Ba4 Bi5 Sn2 (space group P2/m, monoclinic); PET-OMat-S (machine-learned potential); bulk modulus 29 GPa
Au1 Co2 Si4 (space group R-3m, rhombohedral); vdW-DF3-opt2; density of states within about 0.4 eV of the Fermi level 0.395 states/eV per atom
ordered Hf0.25Zr0.75S2 (space group P2/m, monoclinic), two-dimensional (2D) nanosheet, 1 layer; HSE03 (remark: doubtful); mean electron mass 0.51 electron masses
Al3 Ti1 (space group I4/mmm, tetragonal), Ta on the Al site (TaAl) (site 5 of 5), 4.17% Ta; HSE; density of states within about 0.4 eV of the Fermi level 0.302 states/eV per atom
In3 Mg12 Rh1 (space group P4/mmm, tetragonal); HSE12s; density of states within about 0.4 eV of the Fermi level 0.376 states/eV per atom
Fe5 Pd2 Pt5 (100) (space group C2/m, monoclinic), 12.1 Å film; r²SCAN; density of states within about 0.2 eV of the Fermi level 0.694 states/eV per atom; spin polarisation near the Fermi level -45.68 %; largest spin moment on one atom 3.351 μB
Pt1 Se6 Ta2, neutral missing Ta atom (VTa) in a sheet, 27-atom cell, from the pure elements; r2SCAN+D3(BJ)-ATM (remark: doubtful: it includes the strain energy of another functional's geometry); defect formation energy 5.43 eV
Sb2AsS2, neutral As vacancy in a sheet, 30-atom cell, from the pure elements; MACE-MPA-0 (machine-learned potential); defect formation energy 1.06 eV
Ag1 Sc4 Zn1 (110) (space group P4/mmm, tetragonal), 9.2 Å film; r2SCAN+SOC; surface energy 1.16 J/m²
ordered HgS0.5Se0.5 (space group I-42d, tetragonal), As on the Se site (AsSe), 1 in 10; AM05 (remark: doubtful: it includes the strain energy of another functional's geometry); substitution energy 1.24 eV
Ag1 Au1 Cu1 Sn1 (space group P3m1, trigonal); PET-OMat-S (machine-learned potential); lowest optical phonon at the zone centre (negative if imaginary) 84.44 cm⁻¹
Ga1 Pt1 Sr1 (space group P6_3/mmc, hexagonal); r²SCAN; lattice constant a 4.321 Å; lattice constant c 8.960 Å
Co1 Ga1 Ni1 Ti1 (space group F-43m, cubic); r²SCAN; theoretical band gap 0.00 eV
I9 Ni1 Pt2 (space group P321, trigonal); r²SCAN; theoretical band gap 0.00 eV
chalcopyrite CuGaTe2 (space group I-42d, tetragonal), vanadium on the Ga site, 1 in 10; GGA-PBEsol; net spin moment of the cell 2 μB; largest spin moment on one atom 1.968 μB
Al1 Ni1 Sc1 (space group P31m, trigonal), Ga on the Al site (GaAl), 1 in 9; optB88-vdW (remark: doubtful: the cell's symmetry or starting geometry may have kept it from a lower structure); density of states within about 0.4 eV of the Fermi level 0.709 states/eV per atom
YAgSe2 (space group P212121), (001) surface, 20.4 Å film; r²SCAN; theoretical band gap 1.59 eV
Sc2ZrCo3 (space group P4/mmm), (101) surface, 11.8 Å film; HSEsol; theoretical band gap 0.00 eV
Ca2 In1 Zn3 (010) (space group Cm, monoclinic), 9.1 Å film; r2SCAN+D3(BJ)-ATM; surface energy 1.11 J/m²
C1 Hf4 N7 Zr4 (space group Cm, monoclinic); HISS; density of states within about 0.4 eV of the Fermi level 0.243 states/eV per atom
monoclinic Ag2CO3, Zn on the C site (ZnC), 1 in 6; GGA-PBEsol; theoretical widest gap near the Fermi level 0.425 eV; theoretical gap between filled and empty levels 0.000 eV [lab value: undoped Ag2CO3 (monoclinic, P21/m): band gap 2.5 eV]
TmAuSn (space group F-43m), (110) surface, 4.7 Å film; PBEsol+SOC; density of states within about 0.2 eV of the Fermi level 3.634 states/eV per atom; largest spin moment on one atom 1.116 μB; largest orbital moment on one atom, in size 2.173 μB
Br3 Cs1 In1 (space group P-1, triclinic); LDA (remark: doubtful: it includes the strain energy of another functional's geometry); energy of formation -1.43 eV per atom
Ag1 In1 Ni2 (10-10) (space group P-3m1, trigonal), 14.6 Å film; r²SCAN; density of states within about 0.2 eV of the Fermi level 0.653 states/eV per atom
Ge2 Hf1 Ni1 (space group Pmn2_1, orthorhombic); MACE-MPA-0 (machine-learned potential); shear modulus (Hill average) 32.03 GPa; Young's modulus (Hill average) 87.06 GPa; Poisson's ratio (Hill average) 0.359; longitudinal speed of sound in a polycrystal 3.861 km/s; transverse speed of sound in a polycrystal 1.810 km/s; elastic Debye temperature 239.5 K
Bi1 Br6 In1 K2 (space group R3, rhombohedral); PBEsol+D3(BJ); theoretical widest gap near the Fermi level 1.798 eV; theoretical gap between filled and empty levels 1.798 eV
LiCaGaF6 (space group P312), (11-20) surface, 10.2 Å film; r2SCAN-L; theoretical smallest direct gap 5.646 eV
Pb4 S2 Se1 Te1 (space group P-1, triclinic), neutral Li interstitial defect (Li(i)), 32-atom cell, from the pure elements; SevenNet-0 (machine-learned potential); defect formation energy -0.97 eV
ordered Si0.5Ge0.3Sn0.2 (space group Imm2, orthorhombic), neutral Li interstitial defect (Li(i)), 30-atom cell; HSE; theoretical widest gap near the Fermi level 0.587 eV; theoretical gap between filled and empty levels 0.000 eV
O6 Ti2 V1 (space group Pnnm, orthorhombic); GGA-PBEsol; volume 10.6 Å³ per atom
Sn4CdHgSe2Te4 (space group C2); HSE; density of states within about 0.4 eV of the Fermi level 0.253 states/eV per atom
Cr2 O8 Sr1 Y1 (space group I-4m2, tetragonal), neutral missing O atom (VO) (site 1 of 2), 36-atom cell, from the pure elements; r²SCAN (remark: doubtful: it includes the strain energy of another functional's geometry); defect formation energy 3.94 eV